Calculated properties

Compound; Symmetry; Theory; Remark; Energy of mixing from In2SnS5 and In2SnTe5 in the P1 structure [meV/atom]
SnIn₂Te₃S₂; P1, #1; PBEsol; doubtful: the cell and its end members may not have kept one structure; 34.34
SnIn₂Te₄S; P1, #1; HSE06; doubtful: it includes the strain energy of another functional's geometry; 17.19